DFT results

When the (010) triclinic AsO6Sb3 surface (space group P-1, #2) (against: water) is calculated with r²SCAN+rVV10, the semilocal ionisation energy is 5.91 eV and the semilocal electron affinity is 3.33 eV.
When a (010) slab of orthorhombic CuCrO4 (copper chromate) (space group Cmcm, #63) is calculated with r²SCAN+rVV10, the semilocal ionisation energy is 7.73 eV and the semilocal electron affinity is 7.11 eV.
We ran r2SCAN meta-GGA on the (100) surface of SrHfGeO5 (space group C2/c) (against: GaN) and found that its semilocal ionisation energy is 6.73 eV and its semilocal electron affinity is 2.38 eV.
We ran r²SCAN+rVV10 on the (100) surface of AlN (space group Fm-3m) (against: Si) and found that its semilocal ionisation energy is 4.84 eV and its semilocal electron affinity is -0.74 eV. In experiments on AlN (P63mc), the ionisation energy is 9.5 eV (air-exposed epitaxial film, unchanged after sputter and anneal, synchrotron ARUPS). In experiments on AlN (wurtzite, P63mc), the electron affinity is 1.9 eV (298 K).
We ran r²SCAN+rVV10 on the (010) monoclinic FO3SbZn surface (space group Cm, #8) (remark: a learned potential puts a cut that couldn't be used 0.33 J/m² lower) and found that its semilocal ionisation energy is 8.28 eV and its semilocal electron affinity is 6.41 eV.
When the (11-2) surface of Lu2ScAlO6 (space group P21/c) (against: InP) is calculated with r2SCAN meta-GGA, the semilocal ionisation energy is 7.09 eV and the semilocal electron affinity is 1.81 eV.
We ran r2SCAN meta-GGA on the (001) double perovskite AlCa2O6Ta surface (against: SiC) (remark: from the mean of two faces 1.8 eV apart; about 2.0 eV more on a face of like energy) and found that its semilocal ionisation energy is 5.77 eV and its semilocal electron affinity is 1.01 eV.
When the (100) monoclinic Ca2Ga3HfLaO14Si2 surface (space group C2, #5) (atoms: as cut, against: SiC) is calculated with r2SCAN meta-GGA, the semilocal ionisation energy is 6.98 eV, the semilocal electron affinity is 2.20 eV, the barrier for electrons from cubic SiC without a hybrid is 2.28 eV, the barrier for holes from cubic SiC without a hybrid is 0.78 eV and the limiting barrier from cubic SiC without a hybrid is 0.78 eV.
When the (10-16) trigonal BaO5Sr4 surface (space group P-3m1, #164) is calculated with r2SCAN meta-GGA, the semilocal ionisation energy is 4.25 eV and the semilocal electron affinity is 0.75 eV.
We ran r²SCAN+rVV10 on the (0001) trigonal LaO12RbSi2Te2 surface (space group P312, #149) and found that its semilocal ionisation energy is 5.20 eV and its semilocal electron affinity is 1.00 eV.
When the (001) tetragonal Cl2Se3Zn4 surface (space group I-4m2, #119) is calculated with r²SCAN+rVV10, the semilocal ionisation energy is 6.75 eV and the semilocal electron affinity is 4.44 eV.
We ran r²SCAN+rVV10 on the (111) surface of Cs6As2Se7 (space group P-1) (remark: about 0.8 eV more on a face of like energy) and found that its semilocal ionisation energy is 3.44 eV and its semilocal electron affinity is 2.21 eV.
We ran r²SCAN+rVV10 on the (0001) rhombohedral N6Na2Sr2Th3 surface (space group R-3m, #166) (atoms: as cut) and found that its semilocal ionisation energy is 1.67 eV and its semilocal electron affinity is 0.17 eV.
We ran r²SCAN+rVV10 on the (001) surface of AuAlF8 (space group P-1) and found that its semilocal ionisation energy is 10.09 eV and its semilocal electron affinity is 8.15 eV.
When the (10-10) surface of TiSi(P2O7)2 (space group P-3) is calculated with r²SCAN+rVV10 (remark: about 2.6 eV less on a face of like energy), the semilocal ionisation energy is 11.32 eV and the semilocal electron affinity is 7.63 eV.
When the (001) tetragonal Al2As2CsGaTe2 surface (space group I-4m2, #119) is calculated with r²SCAN+D3, the semilocal ionisation energy is 1.14 eV and the semilocal electron affinity is -0.27 eV.
We ran r2SCAN meta-GGA on the (211) pyrochlore yttrium hafnate surface (space group Fd-3m, #227) (against: InP) and found that its semilocal ionisation energy is 5.08 eV and its semilocal electron affinity is 1.33 eV.
We ran r²SCAN+rVV10 on the (0001) hexagonal Li2MgO2 surface (space group P63/mmc, #194) (remark: from the mean of two faces 1.9 eV apart; the crystal distorts in a learned potential) and found that its semilocal ionisation energy is 4.99 eV and its semilocal electron affinity is 0.64 eV.
We ran r²SCAN+rVV10 on the (100) orthorhombic Cs2Lu4MgTe8 surface (space group Pmma, #51) (atoms: as cut) and found that its semilocal ionisation energy is 3.76 eV and its semilocal electron affinity is 2.44 eV.
We ran r²SCAN+rVV10 on the (01-12) rhombohedral AlF6Tl surface (space group R-3, #148) (remark: about 0.8 eV less on a face of like energy) and found that its semilocal ionisation energy is 10.76 eV and its semilocal electron affinity is 6.82 eV.
We ran r²SCAN+rVV10 on the (11-4) monoclinic B2O6PbZn surface (space group P2/c, #13) (remark: about 0.4 eV less on a face of like energy) and found that its semilocal ionisation energy is 7.48 eV and its semilocal electron affinity is 5.96 eV.
When the (100) cubic C3Sc4 surface (space group I-43d, #220) (atoms: as cut) is calculated with r²SCAN+rVV10, the semilocal ionisation energy is 3.86 eV and the semilocal electron affinity is 3.32 eV.
When a (10-10) slab of hexagonal SnP2O7 (tin(IV) pyrophosphate) (space group P63/m, #176) is calculated with r²SCAN+rVV10, the semilocal ionisation energy is 8.76 eV and the semilocal electron affinity is 3.60 eV.
We ran r2SCAN meta-GGA on the (110) tetragonal Nb3O20V5 surface (space group P4, #75) (remark: a learned potential puts a cut that couldn't be used 0.47 J/m² lower) and found that its semilocal ionisation energy is 8.17 eV and its semilocal electron affinity is 6.24 eV.
When the (10-10) hexagonal GeLa3LiS7 surface (space group P63, #173) (against: water) is calculated with r²SCAN+rVV10 (remark: about 1.0 eV less on a face of like energy), the semilocal ionisation energy is 5.95 eV and the semilocal electron affinity is 3.67 eV.
We ran r²SCAN+rVV10 on the (110) orthorhombic AlCuMg2Se4 surface (space group Pmn21, #31) (against: water) and found that its semilocal ionisation energy is 5.51 eV and its semilocal electron affinity is 3.48 eV.
We ran r²SCAN+rVV10 on a (001) slab of monoclinic SrTeO3 (strontium tellurite) (space group P21/c, #14) and found that its semilocal ionisation energy is 5.40 eV and its semilocal electron affinity is 1.35 eV.
When a (010) slab of monoclinic LaTaO4 (lanthanum tantalate) (space group C2/c, #15) (against: InP) is calculated with r2SCAN meta-GGA, the semilocal ionisation energy is 7.17 eV and the semilocal electron affinity is 2.57 eV.
When the (10-11) surface of PbTi2O6 (space group P-31m) is calculated with r²SCAN+rVV10, the semilocal ionisation energy is 7.67 eV and the semilocal electron affinity is 6.15 eV.
We ran r²SCAN+rVV10 on the (10-10) trigonal AsLiO6Te surface (space group P321, #150) and found that its semilocal ionisation energy is 8.97 eV and its semilocal electron affinity is 6.52 eV.
We ran r²SCAN+rVV10 on the (010) orthorhombic GaKO6Ti2 surface (space group Cmcm, #63) and found that its semilocal ionisation energy is 4.57 eV and its semilocal electron affinity is 1.00 eV.
When the (100) monoclinic AlGe2Hf3LaO18Sr5 surface (space group C2, #5) (against: GaN) is calculated with r2SCAN meta-GGA (remark: about 1.2 eV less on a face of like energy), the semilocal ionisation energy is 6.73 eV and the semilocal electron affinity is 1.94 eV.